Compound; Space group; System; Theory; Remark; Result
AcSiSe3; P2_1/c; -; DD-r2SCANH with spin-orbit coupling; -; energy by which the lowest direct gap exceeds the band gap with the DD-r2SCANH functional 0.20 eV
bismuth oxide (Bi13O20); I23; (301) slab; RPBE; relaxed again to a volume 10% larger than its try's; "adsorption energy of OH calculated with the RPBE functional 0.87 eV; adsorption energy of OOH calculated with the RPBE functional 4.07 eV; E_ads(OH) − E_ads(OOH) (RPBE) -3.193 eV"